Calculated properties

With DFT (r2SCAN), we obtain for CuIr3Mg4 (I4/mmm) a shear elastic modulus of 60.8 GPa, a modulus of elasticity of 158 GPa, a Poisson's ratio σ of 0.30, a calculated density of 10.4 g/cm3, a B of 135 GPa and a universal anisotropic index of 1.7.